Calculated properties

According to Stillinger-Weber (force field), Cd3ZnS3Se (R3m, rhombohedral) has a modulus of rigidity (Hill average) of 38.41 GPa, a Hill-averaged Young's modulus of 96.24 GPa, a stiffness matrix element C11 of 118.0 GPa, a stiffness matrix element C12 of 40.58 GPa, a stiffness matrix element C13 of 35.59 GPa and a stiffness matrix element C33 of 124.1 GPa.
At the PET-OMat-S+D3(BJ) (machine-learned potential) level, ordered AlP0.5As0.5 (R3m, rhombohedral) shows a formation enthalpy of -0.49 eV atom⁻¹.
According to rSCAN, intermetallic Pd3Ag3Sn2 (Pmm2, orthorhombic) ((100) biaxial strain, ε = -2.4%) has an atomic volume of 16.8 Å³/atom.
According to r2SCAN+D3(BJ), HfSnSe2Te2 (Pm, monoclinic) ((100) biaxial strain, ε = -1.2%) has an atomic volume of 29.0 Å³/atom.
According to PBEsol, Ni2SeO (P4/mmm) (at 7.5 GPa) has an electronic DOS in a window of about ±0.2 eV centered on the Fermi energy of 0.850 states/eV per atom and a mean Fermi velocity ⟨v_F⟩ of 4.721 10⁵ m/s.
According to PET-OMat-S (machine-learned potential), cubic perovskite cesium germanium bromide has an atomic volume of 35.5 Å³/atom.
According to optB88-vdW, ordered Cd0.75Zn0.25S (Cm, monoclinic) (under uniaxial strain of -2.4% in the [100] direction) has an atomic volume of 24.4 Å³/atom.
At the PBE level, CsCl-type ScAg shows a K_0 of 81 GPa.
At the PBE level, intermetallic Pt2Cu3Al5 (P4/mmm, tetragonal) shows a formation enthalpy of -0.49 eV atom⁻¹.
According to PBE, NaRhGe3 (sodium rhodium germanide) (I4mm, tetragonal) (remark: doubtful: it includes the strain energy of another functional's geometry) has a formation enthalpy of -0.19 eV atom⁻¹.
At the MACE-MPA-0 (machine-learned potential) level, Ca2HfNbO6 (P4/mmm) shows an atomic volume of 13.5 Å³/atom.
According to SevenNet-l3i5 (machine-learned potential), TiTaMoSi6 (titanium tantalum molybdenum silicide) (P2, monoclinic) has an atomic volume of 14.1 Å³/atom.